According to GW (G0W0 from r2SCAN), Mg4Nb2Se9 (space group P63/m) has a theoretical band gap of 2.00 eV. According to PBEsol, Ti2CrIr2NiGa2 (space group P-4m2) has a bulk modulus of 214 GPa. At the HSE06 level, Sr₂Pd₂GeSi (space group P4mm, #99) shows a theoretical band gap of 0.00 eV. According to PBEsol, CaNb₂S₆ (space group C2/m, #12) (uniaxial strain ε = -1% along [100]) has a theoretical band gap of 0.79 eV. According to r2SCAN+rVV10, PbSnSe₂ (space group Amm2, #38) (uniaxial strain ε = +1% along [010]) has a longest distance from Pb to its first shell of neighbours of 3.060 Å and a mean transverse strain of -0.294 %. According to vdW-DF2, Ag₂NiCu₂Al₅ (space group Cm, #8) has a density of states within about 0.2 eV of the Fermi level of 0.235 states/eV per atom. According to SOGGA11, RbICl₂ (space group P6₃/mmc, #194) (remark: doubtful) has a hole mass (harmonic mean over directions) of 3.897 m_e. At the r2SCAN level, Rb₄ZrTiP₄ (space group I222, #23) shows a transverse speed of sound in a polycrystal of 1.718 km/s and an elastic Debye temperature of 178.3 K. According to r2SCAN, Pd4CuIn5 (space group P3m1) has an energy of formation of -0.27 eV/atom. At the r2SCAN+D3(BJ) level, HfZr₃STe₇ (space group P3m1, #156) (+1.6% biaxial (0001) strain at constant perpendicular cell length) shows a theoretical band gap of 0.00 eV. At the PBEsol level, Sr₂ZrSnO₆ (space group Fm3̄m, #225) shows a volume of 13.7 Å³/atom. According to PET-OMat-S (machine-learned potential), Zn2GeSiN4 (space group I-42m) has an energy of formation of -0.48 eV/atom. At the rVV10 level, C₁₀H₅ClO₃ (space group P1̄, #2) (under 6 GPa) (remark: doubtful) shows a hole mass (harmonic mean over directions) of 6.234 m_e. According to PBEsol, ZnAc₂O₄ (space group I4/mmm, #139) (under biaxial strain of -0.5% in the (001) plane) has a volume of 14.5 Å³/atom. According to r2SCAN, FeNiGa₂ (space group P4/mmm, #123) has a density of states within about 0.2 eV of the Fermi level of 0.428 states/eV per atom and a mean Fermi velocity of 3.558 10⁵ m/s. At the PBEsol level, Ti3Nb4N7 (space group R-3m) shows an energy of formation of -1.53 eV/atom. At the MACE-MPA-0 (machine-learned potential) level, CsGeSbI₆ (space group P312, #149) shows a lowest optical phonon at the zone centre (negative if imaginary) of 22.87 cm⁻¹. According to r2SCAN, Pd₄Co₅Ni (space group P6̄m2, #187) has a net moment of 1.15 μB/atom. At the PBEsol level, Pt3Ir2Co5 (space group P3m1) (+2.25% biaxial strain in the (0001) plane) shows a net moment of 0.96 μB/atom. According to rev-vdW-DF2, Ca₃SiO₅ (space group I4/mcm, #140) has a theoretical band gap of 4.14 eV. According to MACE-MPA-0 (machine-learned potential), Zn₃V₂O₈ (space group R3̄m, #166) (+2% biaxial (0001) strain at constant perpendicular cell length) has an energy relative to the unstrained cell of 7.010 meV/atom and a mean in-plane stress, positive in tension of 4.585 GPa. According to r2SCAN, Mn₄Co₈ZnIn₃ (space group Pm3̄m, #221) (under biaxial strain of -0.5% in the (110) plane) has a theoretical band gap of 0.00 eV. According to LAK, FeSi-type CoGe (remark: doubtful: it includes the strain energy of another functional's geometry) has an energy of formation of 0.16 eV/atom. At the r2SCAN level, ZrNbCAs (space group P6₃mc, #186) shows a density of 7.357 g/cm³ and a mean distance to the nearest neighbour of 2.376 Å. At the rev-vdW-DF2 level, HfS₃ (space group P2₁/m, #11) (ε = +3% along [100], all other strain components zero) shows a mean electron mass of 0.63 m_e. According to PBEsol, Cd₆TiO₈ (space group Fm3̄m, #225) (under 2 GPa) has a theoretical band gap of 0.22 eV. According to MACE-MPA-0 (machine-learned potential), PbMg₂Se₂Te (space group Immm, #71) (uniaxial strain ε = +0.75% along [001]) has a volume of 26.3 Å³/atom. According to MACE-MPA-0 (machine-learned potential), Cd2Be3Se5 (space group I-4m2) (remark: without LO-TO splitting) has a top optical phonon of 533 cm-1. According to EAM (force field), Ti₂Ag₃ (space group Cmcm, #63) has a shear modulus (Hill average) of 32.33 GPa, a Young's modulus (Hill average) of 88.49 GPa, a Poisson's ratio (Hill average) of 0.369, a longitudinal speed of sound in a polycrystal of 4.432 km/s, a transverse speed of sound in a polycrystal of 2.022 km/s and an elastic Debye temperature of 260.8 K. According to PBEsol, CuZnGaSe3 (space group Cm) (Cm order with 57% unlike pairs) has an energy of formation of -0.49 eV/atom. According to mTASK, CH₆BF₄N₃ (space group R3m, #160) (remark: doubtful) has a hole mass (harmonic mean over directions) of 5.628 m_e. At the PBEsol+DMFT level, Au3VS3Te (space group R3m) shows a largest lasting moment of a d shell in the paramagnet of 0.071 μB and a largest instantaneous moment of a d shell of 1.790 μB.